Formula	Space group	System	Method	Result
Y2P2Se6	P-1	no spin	r²SCAN+rVV10	density 4.66 g/cm³; cohesive energy 4.29 eV/atom
CaAlC2	P-1	-	r²SCAN+rVV10	density 2.88 g/cm³; energy above competing phases 155 meV/atom; cohesive energy 5.51 eV/atom; states at Fermi level 0.04 per eV per atom